First-principles data

We ran r2SCAN+rVV10 on the Pd7Se2(001)/TbTe(100) interface and found that its separation work is 2.39 J/m^2, its shortest distance across the interface is 2.60 Å and its V_CPD is 1.58 eV.